{"formula": "GaNiTa", "sg": "F-43m", "xc": "r2SCAN", "calculated direct gap Eg^dir [eV]": 0.54, "calculated band-gap energy (incl. SOC) [eV]": 0.37}
{"formula": "O7Pd2Y2", "sg": "Fd-3m", "xc": "r2SCAN", "calculated direct gap Eg^dir [eV]": 1.74}
{"formula": "RbMoO(PO4)Cl", "sg": "P4/nmm", "xc": "r²SCAN+U", "calculated direct gap Eg^dir [eV]": 2.33}
{"formula": "In4Sb2S9", "sg": "P-3c1", "xc": "r2SCAN", "calculated direct gap Eg^dir [eV]": 1.19, "calculated band-gap energy (incl. SOC) [eV]": 1.11}
{"formula": "LuO24Y15", "sg": "C2", "xc": "r2SCAN", "calculated direct gap Eg^dir [eV]": 4.61}
{"formula": "double perovskite HoNaNiO6W", "xc": "r²SCAN+U", "remark": "4f levels left out", "calculated direct gap Eg^dir [eV]": 3.49, "calculated band-gap energy (incl. SOC) [eV]": 3.32}
{"formula": "Ba2HfO4", "sg": "Pbam", "xc": "r2SCAN", "calculated direct gap Eg^dir [eV]": 3.49, "calculated band-gap energy (incl. SOC) [eV]": 3.45}
{"formula": "CaN4P2", "sg": "Cc", "xc": "r2SCAN", "calculated direct gap Eg^dir [eV]": 4.30}
{"formula": "BaMn(SeO4)2", "sg": "R-3", "xc": "r²SCAN+U", "calculated direct gap Eg^dir [eV]": 3.06}
{"formula": "MnNaO4V", "sg": "Pnma", "xc": "r²SCAN+U", "calculated direct gap Eg^dir [eV]": 2.59}
{"formula": "Zn2(AsO4)(OH)", "sg": "P-1", "xc": "r2SCAN", "calculated direct gap Eg^dir [eV]": 3.21}
{"formula": "CuInS3Ti", "sg": "P21/m", "xc": "r2SCAN", "calculated direct gap Eg^dir [eV]": 0.28}
{"formula": "CsF5Pd2", "sg": "Imma", "xc": "r2SCAN", "calculated direct gap Eg^dir [eV]": 0.99}
{"formula": "N2WZn", "sg": "P63/mmc", "xc": "r2SCAN", "calculated direct gap Eg^dir [eV]": 1.80, "calculated band-gap energy (incl. SOC) [eV]": 0.49}
{"formula": "MgGaAlTe4", "sg": "I-4", "xc": "r²SCAN+rVV10", "calculated direct gap Eg^dir [eV]": 2.19, "calculated band-gap energy (incl. SOC) [eV]": 1.46}
{"formula": "InMnO3", "sg": "P63cm", "xc": "r²SCAN+U", "calculated direct gap Eg^dir [eV]": 1.18}
{"formula": "LiNdO4Ti", "sg": "P4/nmm", "xc": "r2SCAN", "remark": "4f levels left out", "calculated direct gap Eg^dir [eV]": 2.95}
{"formula": "La5O12Ta2", "sg": "C2/m", "xc": "r2SCAN", "calculated direct gap Eg^dir [eV]": 0.91, "calculated band-gap energy (incl. SOC) [eV]": 0.88}
{"formula": "GeS4Zn2", "sg": "I-42m", "xc": "r2SCAN", "calculated direct gap Eg^dir [eV]": 2.95}
{"formula": "Ba2Br2O", "sg": "Ibam", "xc": "r²SCAN+rVV10", "calculated direct gap Eg^dir [eV]": 3.60}
{"formula": "popovite (As2Cu5O10)", "xc": "r2SCAN", "calculated direct gap Eg^dir [eV]": 0.94}
{"formula": "O6RhSc3", "sg": "R-3", "xc": "r2SCAN", "calculated direct gap Eg^dir [eV]": 2.28}
{"formula": "2H-NbS2", "sg": "P63/mmc", "xc": "r²SCAN+rVV10", "calculated direct gap Eg^dir [eV]": 0.28}
{"formula": "KSnPS4", "sg": "P21/c", "xc": "r2SCAN", "calculated direct gap Eg^dir [eV]": 2.13, "calculated band-gap energy (incl. SOC) [eV]": 2.10}